Computed values

We ran r2SCAN on Sr9P5N (Cm) (remark: doubtful) and found that its m$_{h}$* (harmonic average over directions) is 0.933 m₀.